At the r2SCAN+rVV10 level, PtZn35Te36 (space group Pmm2, #25) shows an E_f of -0.5 eV/atom.

According to r²SCAN, Sc2Sr3Li2O5Te2 (space group I4/mmm, #139) has an E_f of -2.8 eV/atom.

According to GGA-PBEsol, CoTaSi (space group Pnma, #62) has an E_f of -0.8 eV/atom.

At the r²SCAN level, Eu3Al2Si3O12 (space group Ia-3d) shows an E_f of -3.2 eV/atom.

At the r2SCAN+rVV10 level, Al2NaKSi2Te2Se6 (space group P1, #1) shows an E_f of -0.9 eV/atom.

At the r²SCAN level, Mg3Nd6GeSe14 (space group P3, #143) shows an E_f of -1.8 eV/atom.

According to r2SCAN0, SrY3Si8CN13 (space group P3) has an E_f of -1.5 eV/atom.

At the r²SCAN level, GaBa4ON3 (space group Pbca, #61) shows an E_f of -1.1 eV/atom.

At the r²SCAN level, Mg2SrAs2 (space group P-3m1, #164) shows an E_f of -1.2 eV/atom.

At the r²SCAN level, ZnNi2Tb2 (space group Immm, #71) shows an E_f of -0.5 eV/atom.

According to r²SCAN, InPt2NiSb2 (space group P63/mmc, #194) has an E_f of -0.5 eV/atom.

According to r²SCAN, Ta2Cs3As4O12Cl (space group P-3, #147) has an E_f of -2.1 eV/atom.

At the r²SCAN level, GaScO3 (space group Pnma, #62) shows an E_f of -2.9 eV/atom.

According to r²SCAN, WTaHf2C4 (space group P63/mmc, #194) has an E_f of -0.8 eV/atom.

At the r²SCAN level, Li3Sc5Co4 (space group P4/mmm) shows an E_f of -0.2 eV/atom.

At the r²SCAN level, Zr2PbO6 (space group Pc, #7) shows an E_f of -2.8 eV/atom.

At the r²SCAN level, Mo3WV4O22 (space group Cc, #9) shows an E_f of -2.3 eV/atom.

At the r²SCAN level, CoLi2N (space group C2/m, #12) shows an E_f of -0.3 eV/atom.

According to r²SCAN, NbTaHfLuC4 (space group P2/m, #10) has an E_f of -0.8 eV/atom.

At the r2SCAN+rVV10 level, Al2HgSiAs4 (space group I-4, #82) shows an E_f of -0.3 eV/atom.

At the r²SCAN level, Cu12Sb4Se13 (space group I-43m, #217) shows an E_f of -0.2 eV/atom.

At the r²SCAN level, Mo7TaGe4Si12 (space group P4/mmm, #123) shows an E_f of -0.3 eV/atom.

At the r²SCAN level, Zr26Ca2Na8N39 (space group P1, #1) shows an E_f of -1.6 eV/atom.

According to r²SCAN, BeZnS2 (space group Pmn21, #31) has an E_f of -1.1 eV/atom.